LiCa$_6$Ni$_5$N$_6$ (space group P2/m, #10)
functional: DFT-PBEsol
mass density: 3.97 g cm⁻³
formation energy with respect to competing phases: 8 meV per atom
DOS(E$_F$): 0.28 per eV per atom

ZrTa$_2$Ge$_3$ (space group P$\bar{6}$m2, #187)
functional: DFT (r2SCAN)
mass density: 9.99 g cm⁻³
formation energy with respect to competing phases: 357 meV per atom
cohesive energy of the solid: 5.75 eV/atom
DOS(E$_F$): 0.59 per eV per atom

BaSrAuN (space group Cmcm)
functional: r2SCAN+rVV10
mass density: 7.26 g cm⁻³
formation energy with respect to competing phases: -11 meV per atom
cohesive energy of the solid: 3.96 eV/atom

MnPtO$_4$ (space group I4$_1$md, #109)
functional: DFT (r2SCAN)
mass density: 8.66 g cm⁻³
formation energy with respect to competing phases: 20 meV per atom
cohesive energy of the solid: 4.68 eV/atom

K$_4$NaBi$_{11}$Fe$_{12}$O$_{38}$ (space group I$\bar{4}$m2, #119)
functional: r2SCAN+rVV10
mass density: 6.54 g cm⁻³
formation energy with respect to competing phases: 103 meV per atom
cohesive energy of the solid: 4.51 eV/atom

HfTi$_2$N$_4$ (space group P2/c, #13)
functional: DFT (r2SCAN)
mass density: 6.79 g cm⁻³
formation energy with respect to competing phases: 55 meV per atom
cohesive energy of the solid: 6.69 eV/atom

Al$_6$B (space group Pmmm, #47), without spin polarization
functional: DFT (r2SCAN)
mass density: 2.80 g cm⁻³
cohesive energy of the solid: 3.90 eV/atom
DOS(E$_F$): 0.342 per eV per atom

Ca2GaSnN3 (space group Cm)
functional: DFT (r2SCAN)
mass density: 4.74 g cm⁻³
formation energy with respect to competing phases: 48 meV per atom
cohesive energy of the solid: 4.25 eV/atom

Bi$_2$Ni$_2$O$_5$ (space group I4/mmm, #139)
functional: r2SCAN+U+rVV10
mass density: 8.30 g cm⁻³
formation energy with respect to competing phases: 325 meV per atom
DOS(E$_F$): 0.01 per eV per atom

NbSeF$_2$ (space group P4/mmm, #123)
functional: r2SCAN+rVV10
mass density: 4.23 g cm⁻³
formation energy with respect to competing phases: 268 meV per atom
cohesive energy of the solid: 4.98 eV/atom
DOS(E$_F$): 0.37 per eV per atom

Sb2SiSe5 (space group P-1)
functional: r2SCAN+rVV10
mass density: 4.98 g cm⁻³
formation energy with respect to competing phases: 5 meV per atom
cohesive energy of the solid: 3.35 eV/atom

V2Au3P3 (space group C2/m)
functional: r2SCAN+rVV10
mass density: 10.91 g cm⁻³
formation energy with respect to competing phases: 69 meV per atom
cohesive energy of the solid: 4.42 eV/atom
DOS(E$_F$): 0.28 per eV per atom

Co$_3$TiS$_5$ (space group P$\bar{3}$m1, #164)
functional: r2SCAN+rVV10
mass density: 4.72 g cm⁻³
formation energy with respect to competing phases: 33 meV per atom
cohesive energy of the solid: 4.75 eV/atom
DOS(E$_F$): 0.30 per eV per atom

YInW$_2$N$_6$ (space group Pmc2$_1$, #26)
functional: r2SCAN+rVV10
mass density: 8.95 g cm⁻³
formation energy with respect to competing phases: 50 meV per atom
cohesive energy of the solid: 6.02 eV/atom

BiPtAlSe4 (space group P-1)
functional: r2SCAN+rVV10
mass density: 7.06 g cm⁻³
formation energy with respect to competing phases: 149 meV per atom
cohesive energy of the solid: 3.81 eV/atom

ScHS (space group P$\bar{6}$m2, #187)
functional: r2SCAN+rVV10
mass density: 3.50 g cm⁻³
formation energy with respect to competing phases: -77 meV per atom
cohesive energy of the solid: 4.82 eV/atom